Computed values

r²SCAN+rVV10 run on InGeS3 in P-31m finished: highest mode slope = 3.9 cm-1/GPa, highest mode Gruneisen parameter = 0.26, least Gruneisen parameter of modes from 50 cm-1 = -0.3, bulk modulus = 27 GPa
r²SCAN and r²SCAN+rVV10 run on KYGeS4 in No. 4 finished: highest polar longitudinal frequency = 448 cm-1